[r²SCAN+rVV10] Sc4HfN4 (R-3m): crystal elongation from the Wulff construction = 1, Wulff shape flatness = 1.15, area fraction of the dominant facet family in the Wulff shape = 77.1 %, average surface energy of the equilibrium crystal shape = 1.67 J/m^2, energy of formation of a 5 nm nanocrystal = -1.787 eV atom⁻¹
[r²SCAN+rVV10] rhombohedral LiSb2Te4 (R-3m, No. 166): crystal elongation from the Wulff construction = 1, Wulff shape flatness = 2.07, area fraction of the dominant facet family in the Wulff shape = 45 %, average surface energy of the equilibrium crystal shape = 0.29 J/m^2, energy of formation of a 5 nm nanocrystal = -0.241 eV atom⁻¹, degree of sphericity of the equilibrium crystal habit = 0.84
[r²SCAN+rVV10] tetragonal Hf3GeO8 (I-42m, No. 121): crystal elongation from the Wulff construction = 1, Wulff shape flatness = 1.11, area fraction of the dominant facet family in the Wulff shape = 41 %, average surface energy of the equilibrium crystal shape = 1.84 J/m^2, energy of formation of a 5 nm nanocrystal = -3.219 eV atom⁻¹, degree of sphericity of the equilibrium crystal habit = 0.95
[r²SCAN+rVV10] Mg3InN (Pm-3m): crystal elongation from the Wulff construction = 1, Wulff shape flatness = 1, area fraction of the dominant facet family in the Wulff shape = 70 %, average surface energy of the equilibrium crystal shape = 0.977 J/m^2, energy of formation of a 5 nm nanocrystal = -0.317 eV atom⁻¹, degree of sphericity of the equilibrium crystal habit = 0.90
[r²SCAN+rVV10] L12 YIn3: crystal elongation from the Wulff construction = 1, Wulff shape flatness = 1, average surface energy of the equilibrium crystal shape = 0.915 J/m^2, energy of formation of a 5 nm nanocrystal = -0.368 eV atom⁻¹, degree of sphericity of the equilibrium crystal habit = 0.93
[r2SCAN meta-GGA] UNiOs2 (P4/mmm): crystal elongation from the Wulff construction = 1.02, Wulff shape flatness = 1, area fraction of the dominant facet family in the Wulff shape = 37 %, average surface energy of the equilibrium crystal shape = 2.482 J/m^2, energy of formation of a 5 nm nanocrystal = 0.105 eV atom⁻¹, degree of sphericity of the equilibrium crystal habit = 0.97
[r²SCAN+rVV10] orthorhombic Zr2Au3Al5 (Cmc2_1, No. 36): crystal elongation from the Wulff construction = 1.02, Wulff shape flatness = 1.047, area fraction of the dominant facet family in the Wulff shape = 23 %, average surface energy of the equilibrium crystal shape = 1.67 J/m^2, energy of formation of a 5 nm nanocrystal = -0.348 eV atom⁻¹, degree of sphericity of the equilibrium crystal habit = 0.95
[r2SCAN meta-GGA] orthorhombic La5Cu6 (Cmmm, No. 65): crystal elongation from the Wulff construction = 1.14, Wulff shape flatness = 1.276, area fraction of the dominant facet family in the Wulff shape = 39 %, average surface energy of the equilibrium crystal shape = 0.84 J/m^2, energy of formation of a 5 nm nanocrystal = 0.011 eV atom⁻¹, degree of sphericity of the equilibrium crystal habit = 0.91
[r2SCAN meta-GGA] BaZnBi2 (I4/mmm): crystal elongation from the Wulff construction = 1.03, Wulff shape flatness = 1, area fraction of the dominant facet family in the Wulff shape = 47 %, average surface energy of the equilibrium crystal shape = 0.43 J/m^2, energy of formation of a 5 nm nanocrystal = -0.501 eV atom⁻¹, degree of sphericity of the equilibrium crystal habit = 0.94
[r2SCAN meta-GGA] orthorhombic Mn3Pd5 (Cmmm, No. 65): crystal elongation from the Wulff construction = 1.02, Wulff shape flatness = 1, average surface energy of the equilibrium crystal shape = 1.639 J/m^2, energy of formation of a 5 nm nanocrystal = -0.285 eV atom⁻¹, degree of sphericity of the equilibrium crystal habit = 0.94
[r²SCAN+rVV10] tetragonal Ba3O2 (I4_1md, No. 109) (remark: with most of the surface rearranged): crystal elongation from the Wulff construction = 1.21, Wulff shape flatness = 1, area fraction of the dominant facet family in the Wulff shape = 36 %, average surface energy of the equilibrium crystal shape = 0.37 J/m^2, energy of formation of a 5 nm nanocrystal = -2.075 eV atom⁻¹, degree of sphericity of the equilibrium crystal habit = 0.96
[r2SCAN meta-GGA] HfNi2ZnAl4 (I4/mmm): crystal elongation from the Wulff construction = 1.01, Wulff shape flatness = 1, area fraction of the dominant facet family in the Wulff shape = 44 %, average surface energy of the equilibrium crystal shape = 1.81 J/m^2, energy of formation of a 5 nm nanocrystal = -0.326 eV atom⁻¹, degree of sphericity of the equilibrium crystal habit = 0.94
[r²SCAN+rVV10] KZnAs (P4/nmm): crystal elongation from the Wulff construction = 1, Wulff shape flatness = 2.3, area fraction of the dominant facet family in the Wulff shape = 51 %, average surface energy of the equilibrium crystal shape = 0.38 J/m^2, energy of formation of a 5 nm nanocrystal = -0.482 eV atom⁻¹, degree of sphericity of the equilibrium crystal habit = 0.81
[r2SCAN meta-GGA] tetragonal UTc2Ni (P4/mmm, No. 123): crystal elongation from the Wulff construction = 1, Wulff shape flatness = 1.04, area fraction of the dominant facet family in the Wulff shape = 32 %, average surface energy of the equilibrium crystal shape = 2.247 J/m^2, energy of formation of a 5 nm nanocrystal = 0.091 eV atom⁻¹, degree of sphericity of the equilibrium crystal habit = 0.97
[r2SCAN meta-GGA] monoclinic Eu2MgGa3 (Cm, No. 8): crystal elongation from the Wulff construction = 1.15, Wulff shape flatness = 1.06, area fraction of the dominant facet family in the Wulff shape = 19 %, average surface energy of the equilibrium crystal shape = 0.836 J/m^2, energy of formation of a 5 nm nanocrystal = -0.351 eV atom⁻¹, degree of sphericity of the equilibrium crystal habit = 0.94
[r²SCAN+rVV10] orthorhombic MoRuP (Pnma, No. 62): crystal elongation from the Wulff construction = 1.01, Wulff shape flatness = 1.03, area fraction of the dominant facet family in the Wulff shape = 45 %, average surface energy of the equilibrium crystal shape = 2.587 J/m^2, energy of formation of a 5 nm nanocrystal = -0.299 eV atom⁻¹, degree of sphericity of the equilibrium crystal habit = 0.94
[r²SCAN+rVV10] CaCd2ZnTe4 (I-4) (remark: with most of the surface rearranged): crystal elongation from the Wulff construction = 1, Wulff shape flatness = 1.04, area fraction of the dominant facet family in the Wulff shape = 63 %, average surface energy of the equilibrium crystal shape = 0.38 J/m^2, energy of formation of a 5 nm nanocrystal = -0.642 eV atom⁻¹, degree of sphericity of the equilibrium crystal habit = 0.91
[r²SCAN+rVV10] BaAg2SnS4 (I-42m): crystal elongation from the Wulff construction = 1, Wulff shape flatness = 1.06, area fraction of the dominant facet family in the Wulff shape = 46 %, average surface energy of the equilibrium crystal shape = 0.50 J/m^2, energy of formation of a 5 nm nanocrystal = -0.823 eV atom⁻¹, degree of sphericity of the equilibrium crystal habit = 0.89
[r2SCAN meta-GGA] hexagonal Mg14AlSn (P-6m2, No. 187): crystal elongation from the Wulff construction = 1, Wulff shape flatness = 1.21, area fraction of the dominant facet family in the Wulff shape = 44 %, average surface energy of the equilibrium crystal shape = 0.62 J/m^2, energy of formation of a 5 nm nanocrystal = 0.100 eV atom⁻¹, degree of sphericity of the equilibrium crystal habit = 0.92
[r²SCAN+rVV10] Mg2Ga4Ge (I4/mmm): crystal elongation from the Wulff construction = 1.1, Wulff shape flatness = 1, area fraction of the dominant facet family in the Wulff shape = 42 %, average surface energy of the equilibrium crystal shape = 0.83 J/m^2, energy of formation of a 5 nm nanocrystal = 0.023 eV atom⁻¹, degree of sphericity of the equilibrium crystal habit = 0.95
[r2SCAN meta-GGA] Ti3C2As (P63/mmc): crystal elongation from the Wulff construction = 1.01, Wulff shape flatness = 1, area fraction of the dominant facet family in the Wulff shape = 43 %, average surface energy of the equilibrium crystal shape = 1.80 J/m^2, energy of formation of a 5 nm nanocrystal = -0.831 eV atom⁻¹, degree of sphericity of the equilibrium crystal habit = 0.91
[r2SCAN meta-GGA] MAX-phase Ti2GeC: crystal elongation from the Wulff construction = 1.36, Wulff shape flatness = 1, area fraction of the dominant facet family in the Wulff shape = 48.1 %, average surface energy of the equilibrium crystal shape = 2.09 J/m^2, energy of formation of a 5 nm nanocrystal = -0.666 eV atom⁻¹, degree of sphericity of the equilibrium crystal habit = 0.93
[r²SCAN+rVV10] tetragonal Mg3MnTe4 (P-4m2, No. 115): crystal elongation from the Wulff construction = 1, Wulff shape flatness = 1.01, area fraction of the dominant facet family in the Wulff shape = 66 %, average surface energy of the equilibrium crystal shape = 0.48 J/m^2, energy of formation of a 5 nm nanocrystal = -0.773 eV atom⁻¹, degree of sphericity of the equilibrium crystal habit = 0.91
[r2SCAN meta-GGA] Hf2GeN (P63/mmc): crystal elongation from the Wulff construction = 1.4, Wulff shape flatness = 1, area fraction of the dominant facet family in the Wulff shape = 45 %, average surface energy of the equilibrium crystal shape = 1.624 J/m^2, energy of formation of a 5 nm nanocrystal = -0.988 eV atom⁻¹, degree of sphericity of the equilibrium crystal habit = 0.93